With HISS, we obtain for an oxygen divacancy in m-HfO2 (on the O site with 4 Hf neighbours at a mean 2.20 Å and the O site with 3 Hf neighbours at a mean 2.08 Å, net spin 0 μB at charge +2 and 1 μB at charge +1, in a metastable form at charge +2) (remark: the pair isn't bound at some charges; the host also self-traps holes; such values missed their lab check) a vertical emission energy if radiative (hole capture at charge +1) of 3.35 eV and a vertical photoionization energy (hole release from charge +2) of 5.11 eV.